rev-vdW-DF2 run on Ni(CH2CHCH2)2 adsorbed on Ni/Si-terminated NiSi(111) precovered with 2.6 Si per nm², 1.16 nm² cell finished: shortest Ni–Si bond length between adsorbate and surface = 2.21 angstrom, shortest C–Si bond length between adsorbate and surface = 1.97 angstrom, r_max(Ni–C), adsorbate-internal bonds = 2.20 angstrom, d_max(C-C) within the adsorbate = 1.50 angstrom